First-principles data

## VB₃ [R-3m], same cell size and shape as WB₃
HSE results
lowest optical phonon at the zone centre (negative if imaginary): 210.7 cm⁻¹